Compound  Space group  System  Theory  Remark  Result
palladium at the Σ17 (410)[001] symmetric tilt boundary in face-centered cubic copper  -  one segregated atom for every 0.79 nm² of boundary  r²SCAN  only its sign was checked against measurements  Rice-Wang change in cleavage work per impurity atom (negative when embrittling), impurity at its minimum-energy site on either cleaved surface 0.36 eV; change in ideal work of separation per area, solute in its most stable free-surface site on either side 0.07 J/m2
clean (110) surface of Nb  -  reaction Ti(NMe2)4 → Ti(NMe2)3* + NMe2* (dissociative adsorption), lateral cell area of 1.23 nm²  RPBE//r²SCAN+rVV10  not checked against measurements; its electronic state is in doubt  binding energy before reaction (negative if bound) 0.27 eV; energy of reaction, from isolated reactants to product 0.66 eV
amorphous In-Ga oxide (In:Ga = 1:5)  -  O atom (bonded to 1 In and 2 Ga at 1.84 to 2.19 Å), defect-free, quenched sample 5  HSE06 on r²SCAN geometries  such values missed their lab check; a learned potential made the glass; the sign means little, as η is near 1  ¹⁷O quadrupole coupling C_Q (eQV_zz/h) -5.84 MHz
monoclinic zirconia  No. 14  Mg$_{\mathrm{Zr}}$–Ta$_{\mathrm{Zr}}$, lowest formation energy configuration for each q  r²SCAN  the supercell may bias an open shell's anisotropy; not checked against measurements  lowest eigenvalue of the elastic dipole tensor in charge state -2, with the Fermi level at the VBM (positive for lattice expansion) -8.5 eV; middle eigenvalue of the elastic dipole tensor, charge state -2, E$_F$ at the valence band maximum (positive for lattice expansion) -4.1 eV; maximum eigenvalue of the elastic dipole tensor P$_{ij}$ for q = -2 and E$_F$ = E$_{VBM}$ (positive = expansive) 3.0 eV
*Al(CH$_3$)$_2$Cl decomposition to *Al(CH$_3$)Cl + *CH$_3$ over the Al-terminated (110) facet of Al$_3$Ti already covered by 6.4 I adatoms per nm²  -  lateral cell area: 1.4 nm²  harmonic transition-state theory on rev-vdW-DF2  this method missed its lab check on clean surfaces' barriers; the surface itself rearranges; the layer rearranges into a lower form than its reference; an adsorbed state may be short-lived; the layer has a lower arrangement that the search missed; the barrier may be too high, as the path starts above the reactants' lowest state; counts from the reactant's rearranged layer; the top may be too high, as its layer is in a higher form than the reactant's; DFT didn't follow the whole path; may be too fast, as any rise to the separated fragments isn't counted  log10 of the rate constant of the forward reaction in s⁻¹ at 200 °C -8.4; log10 of the rate constant of the forward reaction in s⁻¹ at 300 °C -5.0; log10 of the rate constant of the forward reaction in s⁻¹ at 400 °C -2.7
Mo (molybdenum)  No. 229  vacancy-assisted La migration, substitutional on the Mo site, paired with V_Mo  r²SCAN  -  Bader charge on La in the most stable configuration 0.68 e; local magnetic moment on La in the most stable configuration 0 μB; defect-induced volume change upon relaxation, lowest-energy state 3.4 Å3; shortest La-Mo distance in the lowest-energy state 2.77 Å
wurtzite zinc oxide  -  In$_{\mathrm{Zn}}$–V$_{\mathrm{O}}$, M$_{tot}$ = 0 μ_B at q = +3, M$_{tot}$ = 1 μ_B at q = +2, metastable state at q = +3  HISS  one charge is never the lowest (negative U); the pair isn't bound at some charges; one vibration describes it poorly; such values missed their lab check  Huang-Rhys parameter for charge state +3, from the relaxed geometry of charge state +2 96; ħω_eff, charge state q = +3, along the +3/+2 configuration coordinate 10 meV; Huang-Rhys parameter for charge state +2, from the relaxed geometry of charge state +3 86; ħω_eff, charge state q = +2, along the +3/+2 configuration coordinate 16 meV; luminescence band width at 0 K for capture of an electron by the defect with charge +3 0.37 eV
amorphous In-Zn oxide (In:Zn = 2:1)  -  O atom (bonded to 3 In; to 4 In without the defect; 2.29 Å from the defect) at an O vacancy holding two H (charge 0; as two H on metals; the missing O was bonded to 3 In and 1 Zn; nearest metals In at 2.0 Å, In at 2.1 Å, In at 2.4 Å, Zn at 2.7 Å and In at 3.3 Å)  HSE06 on r²SCAN geometries  such values missed their lab check; a learned potential made the glass  ¹⁷O quadrupole coupling C_Q (eQV_zz/h) 3.48 MHz